Simulation summary

[PET-OMAD-S (machine-learned potential)] half-Heusler ScRhTe: average lattice thermal conductivity at 300 K = 12.97 W m⁻¹ K⁻¹, average lattice thermal conductivity of the isotopically pure crystal at 300 K = 13.20 W m⁻¹ K⁻¹
[optB86b-vdW] ZrIn2Ga (space group P4/mmm): E_form = -0.28 eV per atom
[PBEsol] Cs₃KAu₂P₂ (space group Pm), lattice fixed to that of Cs₃KAg₂P₂: lowest q = 0 optical phonon frequency ν_opt (minus sign if imaginary) = 40.89 cm^-1
[B3LYP+SOC] Na₂PbSnCl₆ (space group R3): computed direct gap E_g,dir = 4.168 eV, Voigt–Reuss–Hill shear modulus = 4.96 GPa, Young's modulus E in the Hill approximation = 12.38 GPa, elastic tensor component C11 = 16.84 GPa, elastic tensor component C12 = 7.43 GPa, elastic tensor component C13 = 3.68 GPa